Ag2MgI4 in I-42m by PBEsol+D3(BJ) -> bulk modulus 25 GPa
WSi5C6 in P2, N substituting for C (next to 3 Si and 1 W), 1 in 12 by PBEsol -> density of states within about 0.4 eV of the Fermi level 0.415 states/eV per atom